First-principles data

[RPBE] NiCu12Ga3 (P4/mmm), (114) surface (remark: on (114), next to Ni): DFT-RPBE transition state energy for dissociative chemisorption of H₂ = 0.14 eV